Calculated properties

[LAK on r²SCAN geometries] orthorhombic Pmc2₁ MgZnO2 with W at 1.3×10²¹ cm⁻³ on 6.25% of Mg sites, ordered alloy, neutral dopants (periodic supercell), pristine r2SCAN lattice, site symmetry Cs, spin-orbit coupling excluded (remark: not checked against measurements; another form is close in energy, and other methods may prefer it; the conduction band edge is ill-defined): ΔE on doping (lowest sublevel of the split CB edge, majority spin) = -0.872 eV, lowest majority-spin CBM sublevel spectral weight = 47 %, energy shift upon doping of the second-lowest majority-spin level of the split conduction band minimum = 0.559 eV, second-lowest split CB-edge level spectral weight, majority spin = 50 %
[TASK on r²SCAN geometries] AlP (F-43m) with 6.25% of the P atoms replaced by S (1.5×10²¹ cm⁻³), periodically repeated neutral dopants, lattice constants fixed at the undoped r2SCAN values, no SOC (remark: not checked against measurements): dopant-induced shift of the lowest CBM sublevel = -0.274 eV, Bloch spectral weight of the lowest-lying level of the split CB edge = 33 %, E(2nd-lowest split CBM level, doped) − E_CBM(undoped) = -0.047 eV, spectral weight of the second-lowest sublevel of the split CBM = 67 %
[LAK on r²SCAN geometries] Ti-doped 3C-SiC (F-43m) with 3.12% of the C sites substituted (1.5×10²¹ cm⁻³), periodically repeated neutral impurity with 3m point symmetry, at the pure host's r2SCAN lattice constants, SOC not included (remark: not checked against measurements; the conduction band edge is ill-defined): dopant-induced shift of the lowest CBM sublevel = -1.055 eV, Bloch spectral weight of the lowest-lying level of the split CB edge = 8 %, E(2nd-lowest split CBM level, doped) − E_CBM(undoped) = -0.728 eV, spectral weight of the second-lowest sublevel of the split CBM = 19 %, change in energy on doping of the third-lowest component of the split conduction band edge = 0.139 eV, w3 of the split conduction band minimum = 54 %
[TASK on r²SCAN geometries] carbon-doped cubic BN (space group F-43m), 6.25% B-site substitution, 5.3×10²¹ cm⁻³, periodically repeated neutral impurity with 3m point symmetry, at the pure host's r2SCAN lattice constants, SOC not included (remark: not checked against measurements; the conduction band edge is ill-defined): ΔE on doping (lowest sublevel of the split CB edge, majority spin) = -2.420 eV, lowest majority-spin CBM sublevel spectral weight = 14 %, energy shift upon doping of the second-lowest majority-spin level of the split conduction band minimum = 0.063 eV, second-lowest split CB-edge level spectral weight, majority spin = 66 %, majority-spin shift of the third-lowest conduction-band-edge sublevel upon doping = 0.818 eV, spectral weight of the third-lowest CBM-derived level (majority spin) = 16 %
[HSE06 on r²SCAN geometries] 4H-SiC (P63mc) with Se on 6.25% of the Si sites (3.0×10²¹ cm⁻³), periodic array of neutral dopants, site beside 4 C (quasi-cubic), at the undoped r2SCAN lattice, site symmetry m, no spin-orbit coupling (remark: not checked against measurements; another form is close in energy, and other methods may prefer it; the conduction band edge is ill-defined): dopant-induced shift of the lowest CBM sublevel = -0.320 eV, Bloch spectral weight of the lowest-lying level of the split CB edge = 41 %, E(2nd-lowest split CBM level, doped) − E_CBM(undoped) = -0.006 eV, spectral weight of the second-lowest sublevel of the split CBM = 26 %, change in energy on doping of the third-lowest component of the split conduction band edge = 0.173 eV, w3 of the split conduction band minimum = 15 %
[TASK on r²SCAN geometries] heavily V-doped Si3Ge (P-4m2) with 6.25% substitution on the Ge sublattice (7.5×10²⁰ cm⁻³), long-range-ordered alloy, regularly spaced neutral dopants, constrained to the pristine r2SCAN cell, no SO coupling (remark: not checked against measurements): shift upon doping of the lowest component of the split minority-spin CBM = -0.070 eV, minority-spin spectral weight of the lowest CBM sublevel = 53 %, energy of the second-lowest minority-spin CBM-derived level relative to the undoped CBM = 0.330 eV, spectral weight of the second-lowest-energy component of the split conduction band minimum in the minority-spin channel = 35 %
[HSE06 on r²SCAN geometries] F-43m ZnTe host with aluminum incorporated at 3.12% of the zinc lattice positions (5.6×10²⁰ cm⁻³), periodically arranged neutral impurities, cell dimensions from r2SCAN+rVV10 for the undoped crystal, no spin-orbit interaction (remark: not checked against measurements): dopant-induced shift of the lowest CBM sublevel = -0.098 eV, Bloch spectral weight of the lowest-lying level of the split CB edge = 91 %, E(2nd-lowest split CBM level, doped) − E_CBM(undoped) = 0.225 eV, spectral weight of the second-lowest sublevel of the split CBM = 8 %
[HSE06 on r²SCAN geometries] 4H-SiC (P63mc) with Mg on 2.78% of the C sites (1.3×10²¹ cm⁻³), periodic array of neutral dopants, site beside 4 Si (quasi-cubic), at the undoped r2SCAN lattice, site symmetry 1, no spin-orbit coupling (remark: not checked against measurements; another form is close in energy, and other methods may prefer it): dopant-induced shift of the lowest CBM sublevel = -1.278 eV, Bloch spectral weight of the lowest-lying level of the split CB edge = 13 %, E(2nd-lowest split CBM level, doped) − E_CBM(undoped) = -0.078 eV, spectral weight of the second-lowest sublevel of the split CBM = 15 %, change in energy on doping of the third-lowest component of the split conduction band edge = 0.020 eV, w3 of the split conduction band minimum = 41 %
[r²SCAN on r²SCAN+rVV10 geometries] P3̅m1 HfS2 with Ta at 3.1×10²⁰ cm⁻³ on 2.08% of Hf sites, bulk layered structure, periodically repeated neutral impurities, r2SCAN+rVV10 lattice of the pure host, spin-orbit coupling not included (remark: not checked against measurements; its carriers are neither clearly free nor bound; the conduction band edge is ill-defined): ΔE on doping (lowest sublevel of the split CB edge, majority spin) = -0.218 eV, lowest majority-spin CBM sublevel spectral weight = 13 %, energy shift upon doping of the second-lowest majority-spin level of the split conduction band minimum = -0.161 eV, second-lowest split CB-edge level spectral weight, majority spin = 29 %, majority-spin shift of the third-lowest conduction-band-edge sublevel upon doping = 0.049 eV, spectral weight of the third-lowest CBM-derived level (majority spin) = 52 %
[r²SCAN on r²SCAN+rVV10 geometries] 2H-MoSe2 (space group P63/mmc) with Zr replacing 4.17% of the Mo atoms (6.7×10²⁰ cm⁻³), bulk layered structure, periodically repeated neutral impurities, r2SCAN+rVV10 lattice of the pure host, spin-orbit coupling not included (remark: not checked against measurements): dopant-induced shift of the lowest CBM sublevel = -0.013 eV, Bloch spectral weight of the lowest-lying level of the split CB edge = 39 %, E(2nd-lowest split CBM level, doped) − E_CBM(undoped) = 0.053 eV, spectral weight of the second-lowest sublevel of the split CBM = 31 %, change in energy on doping of the third-lowest component of the split conduction band edge = 0.111 eV, w3 of the split conduction band minimum = 24 %
[r2SCAN] AlAs (F-43m) with 6.25% of the As atoms replaced by Se (1.4×10²¹ cm⁻³), periodically repeated neutral dopants, lattice constants fixed at the undoped r2SCAN values, no SOC (remark: not checked against measurements): dopant-induced shift of the lowest CBM sublevel = -0.201 eV, Bloch spectral weight of the lowest-lying level of the split CB edge = 32 %, E(2nd-lowest split CBM level, doped) − E_CBM(undoped) = 0.002 eV, spectral weight of the second-lowest sublevel of the split CBM = 67 %
[r2SCAN] F-43m GaAs host with chlorine incorporated at 3.12% of the arsenic lattice positions (6.9×10²⁰ cm⁻³), periodically repeated neutral impurities of C2v symmetry, r2SCAN lattice of the pure host, spin-orbit coupling not included (remark: not checked against measurements): dopant-induced shift of the lowest CBM sublevel = -1.566 eV, Bloch spectral weight of the lowest-lying level of the split CB edge = 7 %, E(2nd-lowest split CBM level, doped) − E_CBM(undoped) = 0.070 eV, spectral weight of the second-lowest sublevel of the split CBM = 77 %
[LAK on r²SCAN geometries] P63mc AlN containing 3.0×10²¹ cm⁻³ of Si_Al substitutional defects (6.25% of Al sites), periodically repeated neutral impurity with 3m point symmetry, at the pure host's r2SCAN lattice constants, SOC not included (remark: not checked against measurements; another form is close in energy, and other methods may prefer it; its carriers are neither clearly free nor bound; the conduction band edge is ill-defined): dopant-induced shift of the lowest CBM sublevel = -0.848 eV, Bloch spectral weight of the lowest-lying level of the split CB edge = 35 %, E(2nd-lowest split CBM level, doped) − E_CBM(undoped) = 0.130 eV, spectral weight of the second-lowest sublevel of the split CBM = 59 %
[r²SCAN on r²SCAN+rVV10 geometries] 2H-WS2 (space group P63/mmc) with Ti replacing 4.17% of the W atoms (7.7×10²⁰ cm⁻³), bulk layered structure, periodically repeated neutral impurities, r2SCAN+rVV10 lattice of the pure host, spin-orbit coupling not included (remark: not checked against measurements; its carriers just fill a band of the ordered array, and might be free in a random alloy): dopant-induced shift of the lowest CBM sublevel = 0.030 eV, Bloch spectral weight of the lowest-lying level of the split CB edge = 58 %, E(2nd-lowest split CBM level, doped) − E_CBM(undoped) = 0.100 eV, spectral weight of the second-lowest sublevel of the split CBM = 38 %
[r2SCAN] BAs (F-43m) with Si on 3.12% of the B sites (1.1×10²¹ cm⁻³), periodic array of neutral dopants, at the undoped r2SCAN lattice, no spin-orbit coupling (remark: not checked against measurements): dopant-induced shift of the lowest CBM sublevel = -0.120 eV, Bloch spectral weight of the lowest-lying level of the split CB edge = 90 %, E(2nd-lowest split CBM level, doped) − E_CBM(undoped) = -0.052 eV, spectral weight of the second-lowest sublevel of the split CBM = 9 %
[LAK on r²SCAN geometries] Ge (Fd-3m) with Ti on 3.12% of the Ge sites (1.4×10²¹ cm⁻³), periodic array of neutral dopants, at the undoped r2SCAN lattice, no spin-orbit coupling, conduction band edge taken at L (remark: not checked against measurements): dopant-induced shift of the lowest CBM sublevel = 0.029 eV, Bloch spectral weight of the lowest-lying level of the split CB edge = 64 %, E(2nd-lowest split CBM level, doped) − E_CBM(undoped) = 0.494 eV, spectral weight of the second-lowest sublevel of the split CBM = 10 %, change in energy on doping of the third-lowest component of the split conduction band edge = 1.417 eV, w3 of the split conduction band minimum = 10 %
[HSE06 on r²SCAN geometries] diamond (space group Fd-3m) doped with 0.781 at.% substitutional arsenic on carbon sites (1.4×10²¹ atoms/cm³), periodically repeated neutral dopants, lattice constants fixed at the undoped r2SCAN values, no SOC (remark: not checked against measurements): dopant-induced shift of the lowest CBM sublevel = -0.279 eV, Bloch spectral weight of the lowest-lying level of the split CB edge = 47 %, E(2nd-lowest split CBM level, doped) − E_CBM(undoped) = -0.083 eV, spectral weight of the second-lowest sublevel of the split CBM = 49 %
[LAK on r²SCAN geometries] F-43m InP host with carbon incorporated at 1.56% of the indium lattice positions (3.1×10²⁰ cm⁻³), periodic array of neutral dopants, undoped r2SCAN+rVV10 lattice, site symmetry 3m, no SOC (remark: not checked against measurements; another form is close in energy, and other methods may prefer it; the conduction band edge is ill-defined): shift upon doping of the lowest component of the split minority-spin CBM = -0.329 eV, minority-spin spectral weight of the lowest CBM sublevel = 18 %, energy of the second-lowest minority-spin CBM-derived level relative to the undoped CBM = -0.159 eV, spectral weight of the second-lowest-energy component of the split conduction band minimum in the minority-spin channel = 46 %, doping-induced shift of the third-lowest level into which the conduction band edge splits, minority spin = 0.313 eV, share of spectral weight in the third-lowest sublevel of the split CBM, minority spin = 33 %
[r2SCAN] GaP (F-43m) with 6.25% of the P atoms replaced by Te (1.5×10²¹ cm⁻³), periodically repeated neutral dopants, lattice constants fixed at the undoped r2SCAN values, no SOC (remark: not checked against measurements): dopant-induced shift of the lowest CBM sublevel = -0.155 eV, Bloch spectral weight of the lowest-lying level of the split CB edge = 82 %, E(2nd-lowest split CBM level, doped) − E_CBM(undoped) = 0.211 eV, spectral weight of the second-lowest sublevel of the split CBM = 15 %
[LAK on r²SCAN geometries] P63mc AlN containing 1.3×10²¹ cm⁻³ of Sn_Al substitutional defects (2.78% of Al sites), periodically repeated neutral dopants, lattice constants fixed at the undoped r2SCAN values, no SOC (remark: not checked against measurements; the conduction band edge is ill-defined): shift upon doping of the lowest component of the split minority-spin CBM = -0.680 eV, minority-spin spectral weight of the lowest CBM sublevel = 55 %, energy of the second-lowest minority-spin CBM-derived level relative to the undoped CBM = 0.478 eV, spectral weight of the second-lowest-energy component of the split conduction band minimum in the minority-spin channel = 43 %
[HSE06 on r²SCAN geometries] sulfur-doped cubic BN (space group F-43m), 3.12% N-site substitution, 2.7×10²¹ cm⁻³, periodically repeated neutral dopants, lattice constants fixed at the undoped r2SCAN values, no SOC (remark: not checked against measurements): dopant-induced shift of the lowest CBM sublevel = -0.408 eV, Bloch spectral weight of the lowest-lying level of the split CB edge = 33 %, E(2nd-lowest split CBM level, doped) − E_CBM(undoped) = -0.303 eV, spectral weight of the second-lowest sublevel of the split CBM = 66 %
[r²SCAN on r²SCAN+rVV10 geometries] 2H-MoSe2 (P63/mmc) with Mn on 4.17% of the Mo sites (6.7×10²⁰ cm⁻³), bulk layered crystal, periodic array of neutral dopants, at the undoped r2SCAN+rVV10 lattice, site symmetry mm2, no spin-orbit coupling (remark: not checked against measurements; another form is close in energy, and other methods may prefer it): ΔE on doping (lowest sublevel of the split CB edge, majority spin) = -0.373 eV, lowest majority-spin CBM sublevel spectral weight = 12 %, energy shift upon doping of the second-lowest majority-spin level of the split conduction band minimum = 0.004 eV, second-lowest split CB-edge level spectral weight, majority spin = 36 %, majority-spin shift of the third-lowest conduction-band-edge sublevel upon doping = 0.060 eV, spectral weight of the third-lowest CBM-derived level (majority spin) = 14 %
[r2SCAN] R3m-phase InGaZnO4 doped on the Zn site at Pb/(Pb + Zn) = 25 at.% (3.1×10²¹ Pb atoms/cm³), periodically doped crystal, Ga and Zn segregated by layer, neutral dopants in a Cs configuration, cell held at the pristine r2SCAN size and shape, no spin-orbit interaction (remark: not checked against measurements; the host is distorted throughout the cell; the conduction band edge is ill-defined): dopant-induced shift of the lowest CBM sublevel = -1.291 eV, Bloch spectral weight of the lowest-lying level of the split CB edge = 54 %, E(2nd-lowest split CBM level, doped) − E_CBM(undoped) = 1.034 eV, spectral weight of the second-lowest sublevel of the split CBM = 43 %
[LAK on r²SCAN geometries] Tl-doped 3C-SiC (F-43m) with 3.12% of the C sites substituted (1.5×10²¹ cm⁻³), periodically repeated neutral dopants, lattice constants fixed at the undoped r2SCAN values, no SOC (remark: not checked against measurements; the conduction band edge is ill-defined): shift upon doping of the lowest component of the split minority-spin CBM = -0.505 eV, minority-spin spectral weight of the lowest CBM sublevel = 30 %, energy of the second-lowest minority-spin CBM-derived level relative to the undoped CBM = 0.211 eV, spectral weight of the second-lowest-energy component of the split conduction band minimum in the minority-spin channel = 63 %
[r²SCAN on r²SCAN+rVV10 geometries] titanium-doped 2H-MoS2 (P63/mmc) at a doping concentration of 2.3×10²¹ cm⁻³ (12.5% of Mo sites), bulk layered structure, periodically repeated neutral impurities, r2SCAN+rVV10 lattice of the pure host, spin-orbit coupling not included (remark: not checked against measurements): dopant-induced shift of the lowest CBM sublevel = 0.117 eV, Bloch spectral weight of the lowest-lying level of the split CB edge = 68 %, E(2nd-lowest split CBM level, doped) − E_CBM(undoped) = 0.231 eV, spectral weight of the second-lowest sublevel of the split CBM = 21 %